Simulation summary

Q: What does DFT-HSE06 give for BaPbTi2O6 [I4mm]?
A: The theoretical energy band gap is 3.24 eV.

Q: What does DFT-HSE06 give for S6 Sc1 Ta3 [P63/mcm, No. 193]?
A: The theoretical energy band gap is 0.39 eV.

Task: estimate the GW (G0W0@r2SCAN) result for As2 S1 Te2 [R-3m, No. 166] (start: r²SCAN).
Answer: theoretical energy band gap 0.94 eV

Q: What does DFT-HSE06 give for Ba6 O11 Pd1 Ti2 [Immm, No. 71]?
A: The theoretical energy band gap is 3.53 eV.